Computed values

| Compound | Symmetry | Case | expt. | Functional | Remark | Surface energy γ [J/m^2] |
|---|---|---|---|---|---|---|
| (100) RuAl2 surface | I4/mmm, No. 139 | 9.5 Å thick | - | DFT (PBE) | - | 2.44 |
| LaPd2As2 | I4/mmm | (100) surface, 8.5 Å film | - | DFT (LDA) | - | 1.31 |
| (001) lithium nickel oxide surface | I41/amd, No. 141 | 6.3 Å thick | - | DFT (PBEsol) | doubtful: it includes the strain energy of another functional's geometry | 1.46 |
| (101) PdPb2 surface | I4/mcm, No. 140 | 4.4 Å thick | - | PET-OMAD-S (machine-learned potential) | - | 0.56 |
| (110) zinc-blende aluminum nitride surface | - | 12.4 Å thick | - | DFT (r2SCAN) | - | 2.52 |
| (111) antifluorite magnesium silicide surface | - | 14.6 Å thick | - | MACE-MPA-0 (machine-learned potential) | - | 0.65 |
| (11-20) ordered Ga0.5Al0.5P surface | P3m1, No. 156 | 11.5 Å thick | - | DFT (LDA) | doubtful: it includes the strain energy of another functional's geometry | 0.99 |
| (110) ordered Mg0.5Cd0.5Te surface | I-42d, No. 122 | 11.4 Å thick | - | DFT (r2SCAN) | doubtful: it includes the strain energy of another functional's geometry | 0.33 |
| (100) In3PAs2 surface | Imm2, No. 44 | 8.5 Å thick | - | AM05 | doubtful: it includes the strain energy of another functional's geometry | 0.51 |
| (11-20) ordered Cd0.2Zn0.8S surface | R3m, No. 160 | 7.7 Å thick | - | DFT (r2SCAN) | doubtful: it includes the strain energy of another functional's geometry | 0.48 |
| (110) rutile titanium dioxide surface | P42/mnm, No. 136 | 13.0 Å thick | TiO2 (rutile, P42/mnm): mean surface energy 2.2 J/m² (surface enthalpy) | PET-OMat-S (machine-learned potential) | - | 0.34 |
| (101) LaCo2Ge2 surface | I4/mmm, No. 139 | 3.8 Å thick | - | DFT (PBE) | - | 1.34 |
| hcp Tc | P63/mmc | (10-10) surface, 9.4 Å film | - | MACE-MPA-0 (machine-learned potential) | - | 2.69 |
| PtCu3 | P2/m | (100) surface, 8.4 Å film | - | DFT (PBEsol) | doubtful: it includes the strain energy of another functional's geometry | 2.49 |
| (001) tetragonal barium peroxide surface | I4/mmm, No. 139 | 6.9 Å thick | - | PW91 | - | 0.27 |
| CuPt-ordered In2AsSb | R3m | (11-20) surface, 6.7 Å film | - | DFT (PBEsol) | - | 0.49 |
| WMoSi4 | C2/m | (100) surface, 8.1 Å film | - | PET-MAD-S 1.6 (machine-learned potential) | - | 2.44 |
| (010) SnPbSi3CGe4 surface | Cm, No. 8 | 7.8 Å thick | - | DFT (PBE) | - | 0.53 |
| (10-10) TiMoN2 surface | P-3m1, No. 164 | 7.4 Å thick | - | SevenNet-0 (machine-learned potential) | - | 1.23 |
| RuCoGaAl | P4mm | (110) surface, 6.3 Å film | - | DFT (PBE) | - | 1.88 |
| (010) CdPbO2 surface | P21/m, No. 11 | 8.0 Å thick | - | SCAN | doubtful: it includes the strain energy of another functional's geometry | 0.53 |
| (11-20) 2H-LiNbS2 surface | - | 8.4 Å thick | - | PET-OMat-S (machine-learned potential) | - | 1.33 |
| (11-20) CdBe4S3Se2 surface | R3m, No. 160 | 7.2 Å thick | - | DFT (PBEsol) | - | 0.41 |
| (11-20) cobalt(II) selenide surface | P63/mmc, No. 194 | 7.1 Å thick | - | DFT (PBEsol) | - | 0.27 |